Simulation summary

## single Au atom on suspended 1H-MoS<sub>2</sub> monolayer with a 21.8° 5-7 tilt grain boundary having Mo-Mo bonds, at its adsorption site
r2SCAN+rVV10 results
Au Bader charge: 0.02 e
Hirshfeld spin population of Au, N↑ − N↓: 0.01 Bohr magnetons
total magnetization: 1 Bohr magnetons
nearest-neighbor Au–Mo distance: 2.73 Å

## single Au atom on Te-deficient freestanding monolayer 1H-MoTe<sub>2</sub>, one Te atom removed from the top surface, adsorption geometry, approach from the underside
r2SCAN+rVV10 results
Au Bader charge: -0.24 e
Hirshfeld spin population of Au, N↑ − N↓: 0.36 Bohr magnetons
total magnetization: 1 Bohr magnetons
nearest-neighbor Au–Te distance: 2.85 Å

## single Au adatom on freestanding single-layer h-BN with an N-centred tetravacancy (central N and its three neighbours removed), at its adsorption site
r2SCAN+rVV10 results
Au Bader charge: 0.88 e
Hirshfeld spin population of Au, N↑ − N↓: 0.01 Bohr magnetons
total magnetization: 1 Bohr magnetons
nearest-neighbor Au–N distance: 1.94 Å

## MoSi<sub>2</sub> [I4/mmm], interstitial gold
DFT-r2SCAN results
net Bader charge of gold: -2.55 e
magnetic moment on the Au atom: 0.0 Bohr magnetons
trace of the relaxation volume tensor: 29.2 Å3
shortest Au-Si interatomic distance: 2.23 Å
shortest Au-Mo interatomic distance: 2.67 Å